* ScRhAl5 (P4/mmm): r²SCAN shear modulus μ 73 GPa, Young's modulus 179 GPa
* Cs2 F7 W1 (C2/c, no. 15): r²SCAN+U heat of formation -3.0 eV atom⁻¹
* Ga1 Ir2 Y2 (C2/c, no. 15): r²SCAN volume per atom 20 Å3/atom
* C1 Fe1 Th1 (101) surface (P42/mmc, no. 131): r²SCAN r2SCAN molecular adsorption energy of NH3 -1.37 eV
* C2 Th1 Y2 (P-3m1, no. 164): vdW-DF3-opt2 ρ_calc 6.71 g cm⁻³
* Na1 O6 Re2 (Fm-3m, no. 225): PBEsol volume per atom 12 Å3/atom
* Co1 Ge1 Hf1 (Pnma, no. 62): r²SCAN ρ_calc 11.38 g cm⁻³, ΔE vs. competing phases -74 meV atom⁻¹, cohesive energy per atom 5.64 eV atom⁻¹, total DOS at the Fermi energy 0.41 per eV per atom
* Ge1 Mg1 Zn1 (Pnma, no. 62): r²SCAN shear modulus μ 29 GPa, Young's modulus 77 GPa